First-principles data

RPBE//rev-vdW-DF2 predicts that the reaction Zr(N(CH3)2)3(Cp)* + H* → Zr(N(CH3)2)3* + CpH* on Al-terminated D023-ZrAl3(110) (remark: this method puts whole depositions too far uphill) has a ΔrE for separately adsorbed species of -0.67 eV.